Calculated properties

Crystal; Symmetry; System; Theory; Remark; Result; measured
unsupported 6-cation-layer HfO2 (001) slab cleaved from the centrosymmetric orthorhombic Pbcn phase; -; Miller indices referred to a 4.9 × 5.7 × 5.2 Å cell, 2 H2O adsorbed per 28 Å² surface cell on each side; one-shot HSE06 on r²SCAN+rVV10 orbitals and geometries; "this method missed its lab check; sensitive to the arrangement of H; the k-mesh can miss a band edge"; IP (bulk VBM, average of both sides) 7.86 eV; -
the reaction O2* → 2 O* on Ru(0001) precovered with 1.9 (EtCp) per nm²; -; 1.59 nm² cell; optB88-vdW//rev-vdW-DF2; "the same calculation in rev-vdW-DF2 missed its lab check on clean surfaces' barriers; an adsorbed state may be short-lived; no saddle, as the path falls straight to the products; the top lies below the separated reactants or products"; activation energy along the proposed path, from the adsorbed reactant -0.05 eV; -
cubic SiC (3C, F-43m) with 3.7% of the carbon atoms replaced by tellurium (1.8×10²¹ cm⁻³); -; periodic neutral impurities, r2SCAN lattice of the undoped host, spin-orbit coupling neglected; HSE06 on r²SCAN geometries; not checked against measurements; height of the Fermi level above the conduction band bottom in the undoped crystal with the same free-electron density and a uniform neutralising background 1.115 eV; -
α-cristobalite SiO2(101) with 4.9 single silanols per nm²; -; band of the torsion of OH bonded to Si (one mode per cell) at the reacting site before the step O-HfCl3* + H2S → O-HfCl2(SH)* + HCl (earlier: HfCl4 binds at O-H and loses Cl as HCl), 1.6 nm² cell; PBEsol; not checked against measurements; absolute IR intensity A per cell (E-field perpendicular to the surface) 4.7 km/mol; -
amorphous indium gallium oxide with an atomic In:Ga ratio of 1:5; -; "O atom (bonded to 1 In and 3 Ga; 2.71 Å from the defect) at an O vacancy (charge +2; the missing O was bonded to 3 Ga; nearest metals Ga at 2.0 Å, Ga at 2.1 Å, Ga at 2.5 Å, In at 3.0 Å and Ga at 3.3 Å)"; LAK on r²SCAN geometries; "such values missed their lab check; a learned potential made the glass"; ¹⁷O quadrupole coupling C_Q (eQV_zz/h) -1.45 MHz; -
amorphous Al2O3 with 7.2 F/nm²; -; reaction Al(C2H5)2* + F* → Al vacancy + AlF(C2H5)2(g) at a top Al atom (originally bonded to 2 O and 2 F), 1.11 nm^2 surface supercell; rev-vdW-DF2//r²SCAN+rVV10; "not checked against measurements; a state may be metastable; one patch of a glass that a learned potential made; the surface is metastable, as it has a lower form"; desorption energy of the volatile etch product 2.43 eV; -
Pca2₁ Hf0.5Zr0.5O2 with an uncompensated oxygen-vacancy concentration of 3.12% of the O sublattice; -; fully relaxed, one Hf16Zr16O62 special quasirandom structure (SQS), single-domain, x_1 along the long axis and x_3 along P, with P referenced to fluorite; r²SCAN+rVV10; not checked against measurements; "C44 92 GPa; C55 95 GPa; C66 134 GPa"; -
CBrI⁺ + Cl + 2e⁻ channel in electron ionization of gaseous CClBrI; -; -; PBE0-D3(BJ)//ωB97X-D3(BJ); not checked against measurements; thermochemical onset at 0 K 11.53 eV; -
amorphous mixed oxide of indium, gallium and zinc in the atomic proportions 3:1:2; -; "In atom (neighbours O at 2.05, 2.14, 2.15, 2.15 and 2.31 Å; nearest metal In at 3.20 Å; 2.2 Å from the defect) at an O vacancy (charge +1; the missing O was bonded to 3 In; nearest metals In at 2.0 Å, In at 2.0 Å, In at 2.2 Å, Ga at 3.5 Å and Zn at 3.7 Å)"; LAK on r²SCAN geometries; "not checked against measurements; a learned potential made the glass; the isotropic part lacks core polarization; this form is never the stable one in HSE06"; "isotropic hyperfine constant A_iso of ¹¹⁵In 310 MHz; smallest-magnitude principal value of the ¹¹⁵In hyperfine tensor 292 MHz; principal value of A(¹¹⁵In) with the second-largest magnitude 295 MHz; principal hyperfine parameter Aii of ¹¹⁵In (largest in magnitude) 342 MHz"; -
InGaZnO4 (amorphous); -; "O atom (bonded to 2 Ga and 1 Zn; 3.77 Å from the defect) at interstitial H (charge -1; as a hydroxyl; nearest metals Zn at 2.4 Å, Ga at 2.6 Å, In at 2.6 Å, In at 2.9 Å and Zn at 3.2 Å)"; r²SCAN; "such values missed their lab check; a learned potential made the glass; it may ionize in a larger cell; metals trap two of the electrons, and in HSE06 such forms are almost never as stable as charge +1; includes a lasting rearrangement of the glass"; "¹⁷O quadrupole coupling C_Q (eQV_zz/h) 3.22 MHz; asymmetry parameter of the nuclear quadrupole interaction 0.20"; -
zinc-blende Si0.5Ge0.5; -; interstitial P diffusion, an ordered alloy, path: the lowest for long-range travel, charge +1; HSE06; "a rival form or path lies close; not checked against measurements"; "ΔVm (> 0 if the migration barrier rises under compression) -3.3 Å^3; minimum ∂Em/∂ε_biax over orientations, (001) plane, tensile strain positive -19 meV/%; rate of change of the diffusion barrier with equibiaxial tensile strain in the (001) plane, highest value over orientations 80 meV/%; (∂Em/∂ε)_min over orientations, uniaxial stress along [110], tension positive -70 meV/%; largest (most positive) strain coefficient of the migration energy among orientations, under uniaxial tension along [110] 96 meV/%"; -
ZrSi2; Cmcm; Cl on Si's site, the 4c Si site whose nearest neighbor is Si at 2.60 Å; r²SCAN; not checked against measurements; "defect formation energy relative to the lowest-energy Cl site at the Zr-rich limit where a native defect becomes spontaneous 0.00 eV; defect formation energy relative to the lowest-energy Cl site at the Si-rich limit where a native defect becomes spontaneous 0.00 eV; relative formation energy of Cl (most stable site = 0) at chemical potentials midway between the two limits 0.00 eV"; -
individual Bi atom on a free-standing 1H-MoS2 monolayer in which O occupies one S site of the upper S plane; -; adsorbed from below; r²SCAN+rVV10; this method missed its lab check; atom height above the monolayer mid-plane -4.55 Å; -
gas-phase dissociation InMe2(OAc)⁺ → InMe2 + OAc⁺ (rearranged); -; -; ωB97M-V//ωB97X-D3(BJ); not checked against measurements; dissociation energy (T = 0 K) 3.62 eV; -
gas-phase dissociative electron attachment e⁻ + Si(OH)2(OEt)2 → Si(OH)(OEt)2⁻ + OH; -; -; B2GP-PLYP-D3(BJ)//ωB97X-D3(BJ); not checked against measurements; thermochemical onset at 0 K 4.50 eV; -
ZrPd2; I4/mmm; -; r²SCAN; the lattice has imaginary phonons at 295 K in one or more functionals; "lattice constant a 3.444 Å; lattice parameter c 8.686 Å"; a = 3.4 Å (tI6)
[Zn(C3H6NO2)(H2O)4]⁺ cation in water; -; "octahedral, singlet, ligand bound by 1 amine N and 1 carboxyl O; ligand, in any protonation state: β-alaninate"; ωB97M-V/SMD//B3LYP-D4 with no outer waters; -; "ε_HOMO -9.901 eV; lowest virtual orbital energy εL (possibly a diffuse state) 0.440 eV; ΔE_solv (continuum model) -427.0 kJ mol⁻¹; μ about the COM 19.63 D"; -
the 180° domain wall on (11-20) in wurtzite Ga0.500Sc0.500N; -; the armchair inversion boundary, one random arrangement of 240 sites; LDA on r²SCAN+rVV10 geometries; not checked against measurements; "domain wall formation energy per unit area 182 mJ/m²; mean barrier for uniform one-step translation of the domain wall without kinks or nuclei 100 mJ/m²"; -
N_O in amorphous In-Ga-Zn-O (In:Ga:Zn = 10:1:1); -; O site with Zn–O = 1.97 Å, In–O = 2.13, 2.21 Å and Ga–O = 2.15 Å before defect formation; HSE06 (relaxed in HSE06); "a learned potential made the glass; not checked against measurements, and a related check on crystals missed; one site in one model"; U_eff 0.27 eV; -
surface reaction NH3_ads → NH2_ads + H_ads on Mo(110) with 2.7 × 10¹⁴ cm⁻² of preadsorbed N(CH3)2; -; cell cross-section 1.12 nm^2; rev-vdW-DF2; "this method missed its lab check on clean surfaces' barriers; any barrier to entering the layer is left out"; ETS relative to the gas-phase reactant -0.30 eV; -
oxygen vacancy with incorporated fluorine near the interface between amorphous Al2O3 and the amorphous InGaZnO4 beneath it; -; 0.4 Å into the a-Al2O3 from interface 2; HSE06; "one site in one model; not checked against measurements"; detachment energy of fluorine as a free atom, with the charge state staying at +1 6.34 eV; -
gas-phase reaction MoOBr4 + SiH4 → Mo(O)HBr3 + SiH3Br; -; -; PBE0-D3(BJ); not checked against measurements; "ΔH_rxn at 298 K -31.4 kJ mol⁻¹; reaction entropy ΔSr (298 K, 1 bar) 31 J/(mol K)"; -
an extra Ba atom in organosilicate glass (SiCOH) with one methyl group to each Si; -; charge +2, mean over cells; r²SCAN; "not checked against measurements; the glass is a bond-switching model; a saddle is unconfirmed"; Em (10 Å, from lowest-energy site) 1.31 eV; -
gaseous Cu(acac)2⁻; -; singlet, anion of: bis(acetylacetonato)copper; ωB97X-D3(BJ); -; "Hirshfeld partial charge on copper 0.34 e; Hirshfeld charge on each acetylacetonato ligand -0.67 e"; -
scandium-doped zinc blende AlN, 8.33 at.% on the cation sublattice; -; stress-free, Al44Sc4N48 SQS supercell, one configuration; r²SCAN; the same calculation in HSE06 missed its lab check; calculated electronic band gap (counting any defect levels) 3.81 eV; -
(La, Ga)-codoped Hf0.5Zr0.5O2 in the antipolar Pbca structure (6.25% and 6.25% cation substitution, respectively, with compensating vacancies at 3.12% of O sites); -; stress-free, Hf14Zr14La2Ga2O62 SQS supercell, one configuration; r²SCAN; not checked against measurements; "shortest pseudocubic lattice parameter 5.065 Å; middle pseudocubic lattice parameter 5.136 Å; max(apc, bpc, cpc) 5.229 Å"; -
HfO2 with molybdenum on 12.5% of its cation sites and charge-compensating vacancies on 6.25% of its cation sites, in the polar orthorhombic Pca2_1 phase; -; stress-free, Hf26Mo4O64 SQS supercell, one configuration; r²SCAN; "not checked against measurements; the cell is held, and may deform if free"; tr(ε∞)/3 4.91; -
AlMe2(OiPr) adsorbed on hydroxylated bixbyite Y2O3(111), with 3.1 bridging OH per nm²; -; molecularly adsorbed at 0.52 per nm²; ωB97M-V//r²SCAN+rVV10; "not checked against measurements; counts from the monomer, though the vapour can be largely dimers"; binding energy to the surface (negative if bound) -3.64 eV; -
Bi on Ta's site in amorphous Ta36Si14N50; -; mean over sites; PBEsol on r²SCAN geometries; "not checked against measurements; a learned potential made the glass; the glass settled further at some sites; only 1 site gave a value"; substitution energy relative to bulk Bi and bulk Ta 4.19 eV; -
one V atom on a free-standing octahedral (1T) ZrS2 monolayer missing one S atom from its upper face; -; adsorbed from below; r²SCAN+rVV10; this method missed its lab check; atom height above the monolayer mid-plane -1.89 Å; -
amorphous Ga-Zn oxide (Ga:Zn = 1:1); -; "Ga atom (bonded to 4 O; 3.88 Å from the defect) at an O vacancy (charge +2; the missing O was bonded to 1 Ga and 3 Zn; nearest metals Ga at 2.5 Å, Zn at 2.6 Å, Zn at 2.7 Å, Zn at 2.8 Å and Ga at 3.6 Å)"; HSE06 on r²SCAN geometries; "such values missed their lab check; a learned potential made the glass; includes a lasting rearrangement of the glass"; gallium-71 quadrupolar coupling C_Q 19.8 MHz; -
nitrogen substituting for oxygen in amorphous indium zinc oxide with In:Zn = 1:2; -; charge +1, as N bonded to an O, with O bonded to In at 2.18 Å, In at 2.21 Å, and N bonded to Zn at 2.06 Å, Zn at 2.07 Å, In at 2.18 Å, In at 2.37 Å; r²SCAN; a learned potential made the glass; "d_O-N 1.585 Å; highest harmonic LVM wavenumber of the defect in a rigid host 695 cm-1; Bader charge q_Bader of that O -0.90 e; Bader charge q_Bader of that N -0.95 e"; -